Computed values

Calculations on rocksalt YS in Fm-3m (no spin) with r²SCAN yield a density of 4.76 g/cm³, a cohesive energy of 5.80 eV/atom and a states at Fermi level of 0.448 per eV per atom. In the lab, YS (cubic, Fm-3m) shows a density of 4.95 g/cm³ (theoretical density).

With r²SCAN, we obtain for TaNb4Sb4 in I4/m a density of 8.98 g/cm³, an energy above competing phases of -19 meV/atom, a cohesive energy of 5.23 eV/atom and a states at Fermi level of 0.43 per eV per atom.

Calculations on FeSi4P4 in P1 with r2SCAN+rVV10 yield a density of 3.41 g/cm³, an energy above competing phases of -38 meV/atom and a cohesive energy of 4.55 eV/atom.

With r²SCAN, we obtain for BiTa7O19 in P-6c2 a density of 8.78 g/cm³, an energy above competing phases of -10 meV/atom and a cohesive energy of 7.10 eV/atom.

With r2SCAN+rVV10, we obtain for CaPbO3 in Pnma a density of 7.25 g/cm³, an energy above competing phases of 9 meV/atom and a cohesive energy of 4.78 eV/atom.

With r2SCAN+rVV10, we obtain for Li7Sr3 in P4/mbm (no spin) a density of 1.62 g/cm³, a cohesive energy of 1.71 eV/atom and a states at Fermi level of 0.659 per eV per atom.

Calculations on TiTa4S10 in R3m with r²SCAN yield a density of 5.88 g/cm³, an energy above competing phases of 36 meV/atom, a cohesive energy of 5.63 eV/atom and a states at Fermi level of 0.55 per eV per atom.

With r²SCAN, we obtain for Tb2Er3Si4 in P21/c a density of 7.58 g/cm³, an energy above competing phases of 3 meV/atom and a states at Fermi level of 0.63 per eV per atom.

Calculations on La2Sn3 in P-1 with r²SCAN yield a density of 6.95 g/cm³, an energy above competing phases of -12 meV/atom, a cohesive energy of 4.34 eV/atom and a states at Fermi level of 0.43 per eV per atom.

Calculations on Ca3Cu6Sn5 in Immm with r2SCAN+rVV10 yield a density of 6.65 g/cm³, an energy above competing phases of 13 meV/atom, a cohesive energy of 3.83 eV/atom and a states at Fermi level of 0.35 per eV per atom.

Calculations on DyTaC2 in R-3m with r²SCAN yield a density of 11.64 g/cm³, an energy above competing phases of -53 meV/atom and a states at Fermi level of 0.15 per eV per atom.

With r2SCAN+rVV10, we obtain for Sm2Se2S in Pnma a density of 6.58 g/cm³ and an energy above competing phases of 28 meV/atom.

Calculations on Bi4MnFe3O12 in P1 with r2SCAN+rVV10 yield a density of 8.48 g/cm³, an energy above competing phases of 15 meV/atom and a cohesive energy of 4.72 eV/atom.

Calculations on Ca5In2Bi6 in Pbam with r2SCAN+rVV10 yield a density of 6.82 g/cm³, an energy above competing phases of -17 meV/atom, a cohesive energy of 3.22 eV/atom and a states at Fermi level of 0.17 per eV per atom.

Calculations on ScGe in Fm-3m (no spin) with r²SCAN yield a density of 4.65 g/cm³, a cohesive energy of 4.56 eV/atom and a states at Fermi level of 0.809 per eV per atom.

With r2SCAN+rVV10, we obtain for Sr19In8N7 in Fm-3m a density of 4.73 g/cm³, an energy above competing phases of -12 meV/atom, a cohesive energy of 3.40 eV/atom and a states at Fermi level of 0.19 per eV per atom.

Calculations on PtGa15Se40 in P1 with r2SCAN+rVV10 yield a density of 5.10 g/cm³, an energy above competing phases of 51 meV/atom and a cohesive energy of 3.29 eV/atom.

With r2SCAN+rVV10, we obtain for Bi4O4Se3 in Amm2 a density of 8.78 g/cm³, an energy above competing phases of 55 meV/atom and a cohesive energy of 3.66 eV/atom.

With optB86b-vdW, we obtain for Ta2Mo3 in I4/mmm a density of 13.19 g/cm³, an energy above competing phases of -4 meV/atom and a states at Fermi level of 0.57 per eV per atom.

With r2SCAN+rVV10, we obtain for RbCrF6 in R-3 a density of 3.67 g/cm³, an energy above competing phases of -44 meV/atom and a cohesive energy of 3.98 eV/atom.

With r²SCAN, we obtain for Nb3Se3S in P63/m a density of 6.21 g/cm³, an energy above competing phases of -12 meV/atom, a cohesive energy of 5.37 eV/atom and a states at Fermi level of 0.45 per eV per atom.

Calculations on ScInS3 in C2/m with r²SCAN yield a density of 3.77 g/cm³, an energy above competing phases of 61 meV/atom and a cohesive energy of 4.48 eV/atom.

With r²SCAN, we obtain for VSi in Cmcm a density of 5.04 g/cm³, an energy above competing phases of 130 meV/atom, a cohesive energy of 5.08 eV/atom and a states at Fermi level of 0.74 per eV per atom.

With r²SCAN, we obtain for Y3GaO6 in Ia-3 a density of 5.27 g/cm³, an energy above competing phases of 145 meV/atom and a cohesive energy of 6.53 eV/atom.